| Compound | Symmetry | Case | Functional | Result | measured |
|---|---|---|---|---|---|
| KZr<sub>3</sub>O<sub>2</sub>N<sub>2</sub> | #160 | - | r2SCAN | B<sub>0</sub> 155 GPa | - |
| Pd<sub>2</sub>AuAl | #123 | - | r2SCAN | ΔE<sub>f</sub> -0.6 eV/atom | - |
| ruarsite (RuAsS) | #14 | - | HSE06 | calculated band-gap energy 1.6 eV | optical gap 1.2 eV (arsenopyrite type, 298 K, approximate, diffuse reflectance) |
| potassium pentafluoroaluminate | #63 | - | r2SCAN | density 2.62 g cm⁻³; formation energy with respect to competing phases 45 meV per atom; cohesive energy (E<sub>coh</sub>) 4.70 eV/atom | K2AlF5 (K2AlF5-3, orthorhombic Pbcn): density 2.97 g/cm³ (single crystal, 293 K, X-ray density, single-crystal X-ray diffraction) |
| Mg<sub>6</sub>AsPN<sub>2</sub> | #121 | - | r2SCAN+rVV10 | ΔE<sub>f</sub> -0.9 eV/atom | - |
| hafnium titanate | #18 | - | HSE06 | calculated band-gap energy 4.3 eV | HfTiO4 (orthorhombic, Pbcn): optical gap 3.42 eV (film, annealed, indirect allowed transition, XPS Hf:Ti 0.38:0.62, optical absorption) |
| Cs<sub>2</sub>MgHg<sub>2</sub>S<sub>4</sub> | #72 | P at the S position (PS) | the study of a defect (r2SCAN+rVV10, along one configuration coordinate) | width of the acceptor-related luminescence band at room temperature 0.47 eV; defect Huang-Rhys factor S 38.4 | - |
| Cu<sub>2</sub>CdSiTeSe<sub>3</sub> | #8 | (001) surface | r2SCAN | γ<sub>surf</sub> 0.3 J m-2 | - |
| barium holmium tantalate | #225 | - | HSE06 | average volume per atom 15 A^3/atom | - |
| RaCu2O4 | P4/mnc | - | r2SCAN+U | G-modulus 24 GPa; E 62 GPa | - |
| Li3VSe4 | I-42m | (001) surface | r2SCAN | ionization energy 6.4 eV | - |
| TaAu<sub>12</sub> | #204 | (111) surface | r2SCAN | γ<sub>surf</sub> 1.0 J m-2 | - |
| Rb<sub>4</sub>NaCuO<sub>3</sub> | #71 | - | HSE06 | calculated band-gap energy 2.5 eV | - |
| pyrochlore La2Hf2O7 | Fd-3m | - | HSE06 | calculated smallest direct band-gap energy E<sub>g</sub>,dir 5.95 eV; density 7.96 g cm⁻³; formation energy with respect to competing phases -66 meV per atom | density 7.84 g/cm³ (pyrochlore) |
| RhZr<sub>7</sub>Sn<sub>15</sub>WO<sub>48</sub> | #1 | - | r2SCAN | total magnetic moment per atom 0.0 μB per atom | - |
| YBi<sub>2</sub>ScO<sub>8</sub> | #15 | - | r2SCAN+rVV10 | average volume per atom 13 A^3/atom | - |